## Ir3SeSTe4 (space group Cm)
MS1 results
remark: doubtful: it includes the strain energy of another functional's geometry
enthalpy of mixing ΔH_mix from the C2/m end members Ir₃Se₂Te₄ and Ir₃S₂Te₄: 0.866 meV/atom